Computed values

* reaction SiH2CH3* → SiHCH3* + H* on C54-TiSi2(111): non-spin-polarized r²SCAN+rVV10//rev-vdW-DF2 (remark: the same calculation in rev-vdW-DF2 missed its lab check; these minima needn't be the lowest) forward activation energy from the local minimum immediately preceding the transition state 0.313 eV, intrinsic reverse barrier from the local minimum adjoining the transition state on the product side -0.004 eV
* Al(C2H5)3Cl* → Al(C2H5)3* + Cl* reaction on IrAl(110): non-spin-polarized r²SCAN+rVV10//rev-vdW-DF2 in VASP (remark: the same calculation in rev-vdW-DF2 missed its lab check; these minima needn't be the lowest) forward activation energy from the local minimum immediately preceding the transition state 0.184 eV, intrinsic reverse barrier from the local minimum adjoining the transition state on the product side 0.018 eV
* IrH(CO)3* + H* → Ir(CO)3* + H2* on Ir(111): non-spin-polarized r²SCAN+rVV10//rev-vdW-DF2 in VASP (remark: the same calculation in rev-vdW-DF2 missed its lab check; these minima needn't be the lowest) forward activation energy from the local minimum immediately preceding the transition state 1.089 eV, intrinsic reverse barrier from the local minimum adjoining the transition state on the product side 0.078 eV
* reaction cyclo[CCCHCHCH]* → CHCHCHCC* on δ-Ni2Si(100): non-spin-polarized r²SCAN+rVV10//rev-vdW-DF2 in VASP (remark: the same calculation in rev-vdW-DF2 missed its lab check; these minima needn't be the lowest) forward activation energy from the local minimum immediately preceding the transition state 1.321 eV, intrinsic reverse barrier from the local minimum adjoining the transition state on the product side 0.212 eV